First-principles data

CrB-type NbB, point defect Al_B, substitution level 1/14 | hybrid DFT (HSE06) | energy of substitution 2.79 eV
Hf3Zr2C3N2 (Cm, #8), point defect H_C (site 1 of 3), substitution level 1/9 | hybrid DFT (HSE06) (remark: doubtful) | energy of substitution 1.75 eV
Cr3Si-type Mo3Pt, point defect Au_Pt, substitution level 1/8 | DFT-PBEsol | energy of substitution 1.01 eV
Pt9Pd2Sb (P4/mmm, #123), point defect Au_Pd, substitution level 1/8 | DFT-PBEsol | energy of substitution 0.31 eV
In2Ga2PSb3 (Amm2), Si substituting for Ga (next to 4 Sb), 1 in 8 | r2SCAN+SOC (remark: doubtful: it includes the strain energy of another functional's geometry) | energy of substitution 1.09 eV
VMoMnFeAl (R3m, #160), point defect Ga_Al, substitution level 1/7 | DFT-PBEsol | energy of substitution 0.30 eV
alpha-GeTe (R3m), V substituting for Ge, 1 in 16 | DFT (LDA) (remark: doubtful: it includes the strain energy of another functional's geometry) | energy of substitution 0.93 eV
A15 Cr3Ir, point defect Ru_Cr, substitution level 1/24 | DFT-PBEsol | energy of substitution 0.27 eV
LiCdInSe3 (Cm, #8), point defect Cl_Se (next to 1 Cd, 2 In and 1 Li), substitution level 1/18 | r2SCAN+D3(BJ) (remark: doubtful) | energy of substitution 0.52 eV
beta-GaTe, point defect Na_Te, substitution level 1/16 | rev-vdW-DF2 (remark: doubtful: it includes the strain energy of another functional's geometry) | energy of substitution 1.26 eV
ordered Sc0.375In0.125Al0.5N (Cm, #8), point defect Ge_Al (site 4 of 4), substitution level 1/8 | PET-OMAD-S (machine-learned potential) | energy of substitution 3.38 eV
orthorhombic CoSe2 (Pnnm, #58), point defect Mg_Co, substitution level 1/8 | DFT (LDA) (remark: doubtful: it includes the strain energy of another functional's geometry) | energy of substitution -0.42 eV
tetragonal SiS2 (I-42d), In substituting for Si, 1 in 16 | vdW-DF-cx (remark: doubtful: it includes the strain energy of another functional's geometry) | energy of substitution 1.85 eV
Ti4TaRu (C2/m, #12), point defect Zr_Ti (next to 1 Ru), substitution level 1/24 | rev-vdW-DF2 (remark: doubtful: it includes the strain energy of another functional's geometry) | energy of substitution 0.42 eV
Pt5AlSi (P4/mmm), Cd substituting for Al, 1 in 4 | BLYP (remark: doubtful: it includes the strain energy of another functional's geometry) | energy of substitution 1.95 eV
MnFe2Pt2Ni (P2/m), Al substituting for Pt, 1 in 16 | DFT-PBEsol | energy of substitution -0.28 eV
anti-NiAs-type NbN, point defect B_N, substitution level 1/18 | DFT-PBEsol | energy of substitution 1.89 eV
ordered In0.875Ga0.125P0.75As0.25 (P3m1, #156), point defect Pb_In (site 7 of 7), substitution level 1/21 | MS0 (remark: doubtful: it includes the strain energy of another functional's geometry) | energy of substitution 1.50 eV
Zn2BiVO6 (P-1, #2), point defect As_O (site 1 of 6), substitution level 1/24 | DFT (r2SCAN) | energy of substitution 6.13 eV
Ti4SiC2S (P-6m2, #187), point defect B_C, substitution level 1/8 | DFT-PBEsol | energy of substitution 0.95 eV
SrLaCu2As2 (P-3m1, #164), point defect Ba_Sr, substitution level 1/4 | hybrid DFT (HSE06) | energy of substitution 0.20 eV
Fr2RbGaF6 (Fm-3m), Ge substituting for Ga, 1 in 4 | DFT-PBEsol (remark: doubtful: the cell isn't fully relaxed) | energy of substitution 2.63 eV
Ru2Al3 (I4/mmm, #139), vanadium substituting for Ru, substitution level 1/10 | DFT (LDA) (remark: doubtful: it includes the strain energy of another functional's geometry) | energy of substitution 1.63 eV
ZrTi2C3 (I4/mmm, #139), point defect B_C (next to 2 Ti and 4 Zr), substitution level 1/15 | hybrid DFT (HSE06) | energy of substitution 1.47 eV